DFT results

| Crystal | Symmetry | Case | Theory | Remark | Calculated band gap [eV] | measured |
|---|---|---|---|---|---|---|
| Pb3SnSeSTe2 | Pm | (2,2) superlattice | WC | doubtful: the cells may differ in a second way, such as a distortion that only some of them made, so their differences needn't come from the stated change | 0.39 | - |
| Cu3FeSe2S2 | Cmm2 | (1,1) superlattice | HSE06 | - | 0.00 | - |
| Ag2ScInS4 | P2221 | (2,2) superlattice | r²SCAN | - | 1.68 | - |
| HgInGaS4 | P2 | 2 + 2 superlattice | HSE06@PBE | - | 2.29 | HgInGaS4 (hexagonal): band gap = 2.3 eV |
| Cd2OTe | I-42d | - | HSE06 | - | 0.46 | - |
| Sr6SnSiO2 | P4/mmm | 2 + 2 superlattice | HSE06 | - | 0.23 | - |
| SnTeSe | P3m1 | (1,1) superlattice | rev-vdW-DF2 | - | 0.00 | - |
| Ni3GaTe2 | - | sheet, two layers, turned 180°, Te over Ni | HSE06+D3(BJ) | - | 0.00 | - |